{"compound": "amorphous SiO2 with 4.1 OH per nm²", "system": "reaction O-[C3H9Si]* + HfCl4 → O-HfCl3* + [C3H9Si]Cl at a full inhibitor layer of (dimethylamino)trimethylsilane (bound by SiMe3(NMe2) + H* → SiC3H9* + C2H7N; 2.8 per nm²), less one molecule per cell,, 1.45 nm² cell", "method": "r²SCAN+rVV10", "remark": "one patch of a glass that a learned potential made; the slab has a lower form", "r‡(Si–Cl) for the reacting atoms [Å]": 2.72, "r‡(Hf–O) for the reacting atoms [Å]": 2.15, "r‡(Si–O) for the reacting atoms [Å]": 2.20, "r‡(Hf–Cl) for the reacting atoms [Å]": 2.44}